Mn2Fe3As4 (P42/m)
functional: r2SCAN
shear modulus: 45 GPa
E: 110 GPa

TaPdBaKO₆ (#58), neutral O vacancy
functional: r²SCAN+rVV10
change in net magnetic moment per vacancy: 0.00 μ_B